Crystal  System  Functional  Result
gaseous LaH(NMe2)2  name: bis(dimethylamido)hydridolanthanum  ωB97M-V without VV10//ωB97X-D3(BJ)  μ 2.50 D
gaseous TaH2(SiH2Cl)Cp2  -  ωB97X-D3(BJ)  dipole moment μ 5.22 D
gaseous Er2(OtBu)2(C5H5)4  from the crystal with space group P21/c, 2 formula units per primitive cell  rev-vdW-DF2  dipole moment μ 0.00 D; lowest harmonic vibrational frequency 39 cm^-1; average erbium–oxygen bond length 2.255 Å; average erbium–carbon bond length 2.666 Å; mean Er–Er distance across the bridging ligands 3.482 Å
gaseous Fe(C11H16O2)(CO)3 (C11H16O2 has SMILES CC(C)(C)C(=O)OC1=CC=CCC1)  from the crystal with space group P21/c, Z = 4 per primitive cell  rev-vdW-DF2  dipole moment μ 4.45 D; average iron–carbon bond length 1.949 Å
gaseous CoH2(CH3)(PF3)3  -  ωB97X-D3(BJ)  dipole moment μ 0.19 D
gaseous Ta(NH2)4I  -  ωB97X-D3(BJ)  dipole moment μ 5.43 D
gaseous MoH(NH2NH)(CO)3  -  ωB97X-D3(BJ)  dipole moment μ 5.94 D
gaseous Ti(C2H5)2F2  -  ωB97X-D3(BJ)  dipole moment μ 2.16 D
gaseous Mn(C13H19)(CO)2 (C13H19 has SMILES C=CCCc1c(C)c(C)c(C)[c-]1C)  from the P21/c crystal, 4 f.u. per primitive cell, hypothetical, assumed isostructural with the Re analogue  rev-vdW-DF2  dipole moment μ 4.64 D; average manganese–carbon bond length 2.056 Å
gaseous Ni(acac)I  acac: acetylacetonate  ωB97X-D3(BJ)  dipole moment μ 6.05 D
gaseous MoH(CH3CH2O)Cp2  -  ωB97X-D3(BJ)  dipole moment μ 2.63 D
gaseous MoH(C6H6)(CH3)(CO)2  -  ωB97X-D3(BJ)  dipole moment μ 4.96 D
gaseous LaCl2(NiPr2)  name: dichloro(diisopropylamido)lanthanum  ωB97M-V without VV10//ωB97X-D3(BJ)  μ 4.36 D
gaseous Al(C2H5)2(OH)  -  ωB97X-D3(BJ)  dipole moment μ 1.29 D
gaseous Li(C12H25Si2)(tmeda) (C12H25Si2 has SMILES C[Si](C)(C)C1=C[C-]([Si](C)(C)C)CCC1)  from the crystal with space group Pna21, 4 formula units per primitive cell, an ordered model of a disordered crystal  rev-vdW-DF2  dipole moment μ 7.29 D; average lithium–carbon bond length 2.221 Å; average lithium–nitrogen bond length 2.142 Å
gaseous Cu(NH2NH)(vtms)  vtms: vinyltrimethylsilane, SiC5H12  ωB97X-D3(BJ)  dipole moment μ 1.75 D